| formula | symmetry | case | theory | result |
|---|---|---|---|---|
| IrRh2Zn | I4/mmm, No. 139 | - | TM | density of states within about 0.4 eV of the Fermi level 0.824 states/eV per atom |
| AlMg2Pt4Si3 | P-4m2, No. 115 | neutral Pt-on-Mg antisite, 40-atom cell, μi = μi(pure element) | MACE-MPA-0 (machine-learned potential) | formation energy 0.60 eV |
| Al4CoCu | P3m1, No. 156 | neutral vacant Al site (next to 12 Al), 24-atom cell, μi = μi(pure element) | r²SCAN | formation energy 0.76 eV |
| Ge2IrPd | Pmn2_1, No. 31 | (100) facet, film thickness 10.9 Å | vdW-DF3-opt2 | work function 4.87 eV |